Simulation summary

Within r2SCAN+rVV10 with HSE06 band edges, Ag(111) on Zr-terminated orthorhombic perovskite-type SrZrO3(010) is found to have an electron barrier of 2.03 eV.
a-Hf0.6La0.4O1.31N0.33/GaN was studied in r2SCAN with hybrid band edges (remark: a learned potential made the glass; this method failed a lab check: barrier for electrons), where its electron barrier equals 1.459 eV.
a Ni2P contact on Ge(111) was studied in r2SCAN with HSE06 band edges (remark: this method failed its lab check), where its electron barrier equals 0.68 eV and its hole barrier equals -0.03 eV.
Ni2In3 on ZnTe(110) was studied in r2SCAN with HSE06 band edges (remark: this method failed its lab check), where its electron barrier equals 1.10 eV and its hole barrier equals 0.86 eV.
a NiZn contact on ZnTe(001) was studied in r2SCAN with HSE06 band edges (remark: this method failed its lab check), where its electron barrier equals 1.21 eV and its hole barrier equals 0.74 eV.
D88 Ti5Si3(10-10)/orthorhombic Ca2Si(011) was studied in r2SCAN+rVV10 with HSE06 band edges (remark: this method failed a lab check: a barrier's change between two metals on one substrate), where its electron barrier equals 0.24 eV and its hole barrier equals 0.44 eV.
monolayer h-BN on ZrSiSe was studied in r2SCAN+rVV10 with HSE06 band edges, where its electron barrier equals 3.721 eV and its hole barrier equals 1.90 eV.
Within r2SCAN with HSE06 band edges, a Mo3Si contact on Si(111), with Ti segregation (remark: this method failed its lab check) is found to have an electron barrier of 0.56 eV and a hole barrier of 0.56 eV.
a-Ba0.6Ga0.4O1.2/4H-SiC was studied in r2SCAN with hybrid band edges (remark: a learned potential made the glass; this method failed a lab check: barrier for electrons), where its electron barrier equals -0.088 eV.
Within r2SCAN with hybrid band edges, a-Nb0.7Hf0.3O2.35/GaN (remark: a learned potential made the glass; this method failed a lab check: barrier for electrons) is found to have an electron barrier of 0.876 eV.
a LaCu2 contact on Ga2AsSb(110) was studied in r2SCAN with HSE06 band edges (remark: this method failed its lab check), where its electron barrier equals 0.11 eV and its hole barrier equals 0.30 eV.
Within r2SCAN+rVV10 with HSE06 band edges, Al(111) on rhombohedral trifluoride-type AlF3(11−20) is found to have an electron barrier of 1.12 eV.
Within r2SCAN+rVV10 with HSE06 band edges, tetragonal NbP(103)/rhombohedral CdCl2(0001) (remark: this method failed a lab check: a barrier's change between two metals on one substrate) is found to have an electron barrier of 0.80 eV and a hole barrier of 4.06 eV.
Within r2SCAN+rVV10 with HSE06 band edges, Pt(001) on lithium niobate-type LiTaO3(10−10) is found to have an electron barrier of 2.18 eV.
Within r2SCAN+rVV10 with HSE06 band edges, Au(001) on SrHfO3(001) (orthorhombic perovskite structure) is found to have an electron barrier of 2.79 eV.
Imma BaAg2(011) on P21/c La2SiO5(10-1) was studied in r2SCAN+rVV10 with HSE06 band edges (remark: this method failed a lab check: a barrier's change between two metals on one substrate), where its electron barrier equals 1.86 eV and its hole barrier equals 4.38 eV.
Rh(111) on Sc2Si2O7(111) (thortveitite structure) was studied in r2SCAN+rVV10 with HSE06 band edges, where its electron barrier equals 2.79 eV.
Within r2SCAN+rVV10 with HSE06 band edges, δ-Ni2Si(101)/monoclinic As2S3(010) (remark: this method failed a lab check: a barrier's change between two metals on one substrate) is found to have an electron barrier of 1.51 eV and a hole barrier of 1.20 eV.
PtSb on AlGaN2(000-1) was studied in r2SCAN with HSE06 band edges (remark: this method failed its lab check), where its electron barrier equals 2.95 eV and its hole barrier equals 1.24 eV.
VZn3 on 3C-SiC(110) was studied in r2SCAN with HSE06 band edges (remark: this method failed its lab check), where its electron barrier equals 0.50 eV and its hole barrier equals 1.72 eV.
Within r2SCAN+rVV10 with HSE06 band edges, Ag(001) on HfGeO4(001) (scheelite structure) is found to have an electron barrier of 1.40 eV.
Pd(111) on ZrO2(−111) (baddeleyite type) was studied in r2SCAN+rVV10 with HSE06 band edges, where its electron barrier equals 2.11 eV.
Within r2SCAN with HSE06 band edges, a Sc3Si5 contact on Si(110), with Zn segregation (remark: this method failed its lab check) is found to have an electron barrier of 0.38 eV and a hole barrier of 0.74 eV.
Pm-3n Mo3Si(111) on P63/mmc Sc2O2S(0001) was studied in r2SCAN+rVV10 with HSE06 band edges (remark: this method failed a lab check: a barrier's change between two metals on one substrate), where its electron barrier equals 0.89 eV and its hole barrier equals 2.35 eV.
Within r2SCAN with HSE06 band edges, PdH on c-BN(110) (remark: this method failed its lab check) is found to have an electron barrier of 4.11 eV and a hole barrier of 1.68 eV.
a-Ca0.9Hf0.1O1.1/4H-SiC was studied in r2SCAN with hybrid band edges (remark: a learned potential made the glass; this method failed a lab check: barrier for electrons), where its electron barrier equals -0.979 eV.
Within r2SCAN with hybrid band edges, a-ScSmO3/GaN (remark: a learned potential made the glass; this method failed a lab check: barrier for electrons; 4f levels left out) is found to have an electron barrier of 1.494 eV.
Within r2SCAN+rVV10 with HSE06 band edges, L12 Ni3Si(110)/C-type Lu2O3(110) (remark: this method failed a lab check: a barrier's change between two metals on one substrate) is found to have an electron barrier of 2.39 eV and a hole barrier of 3.33 eV.
Within r2SCAN with HSE06 band edges, a Lu5Si3 contact on Si(001), with H segregation (remark: this method failed its lab check) is found to have an electron barrier of 0.21 eV and a hole barrier of 0.91 eV.
Within r2SCAN+rVV10 with HSE06 band edges, hexagonal WN(10-10)/orthorhombic YAlO3(100) (remark: this method failed a lab check: a barrier's change between two metals on one substrate) is found to have an electron barrier of 3.24 eV and a hole barrier of 4.11 eV.
cubic TiRu(110)/perovskite SrBiO3(10-1) was studied in r2SCAN+rVV10 with HSE06 band edges (remark: this method failed a lab check: a barrier's change between two metals on one substrate), where its electron barrier equals -0.25 eV and its hole barrier equals 1.34 eV.
a-Er0.5Sc0.5O0.91N0.39/GaAs was studied in r2SCAN with hybrid band edges (remark: a learned potential made the glass; this method failed its lab check; 4f levels left out), where its electron barrier equals 1.32 eV and its hole barrier equals 1.184 eV.